First-principles data

InAl₂P₂As (Imm2) by HSE06@PBE => computed energy gap 1.88 eV
(112̄0) Sc₂CS surface (P3m1), film thickness 5.6 Å by HSE06 hybrid DFT => computed energy gap 1.69 eV
Hf₂Ti₃CN₄ (R3̄m), neutral N vacancy defect (VN) (next to 6 Ti), 40-atom host supercell by DFT (PBEsol) => mean density of states in a window of roughly ±0.4 eV centred on EF 0.355 states/eV per atom
chalcopyrite CuGaS2 (I-42d), (110) surface, 7.5 Å film by DFT (PBEsol) => EA 3.89 eV
ZnSe (P4₂/mnm) by SevenNet-l3i5 (machine-learned potential) => formation energy -0.66 eV/atom [experiment: ZnSe (F-43m): formation enthalpy = -163 kJ/mol, or -0.8447 eV/atom (298 K)]
Li₂TaNbO₆ (R3) by DFT (PBE) => calculated density 5.897 g/cm^3, ⟨dNN⟩ 1.935 Å, a 5.181 Å, c-axis lattice parameter 13.94 Å, average distance from Nb to its 3 nearest neighbors 1.899 Å, average distance from Ta to its 3 nearest neighbors 1.903 Å
YBi₃Se₄ (Pm3̄m) by DFT-LDA => mean density of states in a window of roughly ±0.4 eV centred on EF 0.704 states/eV per atom
(101̄0) MgAl surface (R3̄m), film thickness 7.0 Å by DFT (PBEsol) => ⟨dNN⟩ 2.843 Å, vertical distance between the film's topmost and bottommost nuclei 5.862 Å, min. internuclear distance 2.761 Å
Fe₃CoNi₂ (C2/m) by SevenNet-0 (machine-learned potential) => Hill shear modulus 48.77 GPa, E_VRH 130.9 GPa, ν (Hill average) 0.342, longitudinal sound speed in the polycrystalline material 4.911 km/s, isotropic aggregate VS 2.409 km/s, elastic Debye temperature θD 358.7 K
PdAuSn8, (010) film, about 12 Å thick (on the ordered crystal's own axes), with Bi for the outermost Sn by DFT (PBEsol) (remark: doubtful) => mean density of states in a window of roughly ±0.2 eV centred on EF 0.559 states/eV per atom
(100) ordered Mg₀.₅Zn₀.₅O surface (Cmmm), film thickness 3.9 Å by r2SCAN meta-GGA => electron work function 5.66 eV
ordered CdS₀.₁Se₀.₉ (P1), neutral interstitial Se (Seᵢ), 40-atom host supercell by r2SCAN meta-GGA => computed largest energy gap near the Fermi level 0.867 eV, computed E_LUMO − E_HOMO 0.867 eV
(100) Te₂Se surface (C2), film thickness 14.4 Å by DFT (PBEsol) => EA 4.21 eV
Cu3VSe2S2 (Cmm2) by DFT (PBEsol) (remark: doubtful: it includes the strain energy of another functional's geometry) => alloy formation enthalpy from the P4̄3m parent compounds Cu₃VS₄ and Cu₃VSe₄ -3.275 meV per atom
(112̄0) GaAl₃PAs₃ surface (R3m), film thickness 4.0 Å by DFT (PBE) => ⟨dNN⟩ 2.379 Å, vertical distance between the film's topmost and bottommost nuclei 2.546 Å, min. internuclear distance 2.308 Å
(112̄0) NaCrSe₂ surface (R3̄m), film thickness 7.3 Å by DFT (PBE) (remark: doubtful: it includes the strain energy of another functional's geometry) => surface energy per unit area 0.66 J m-2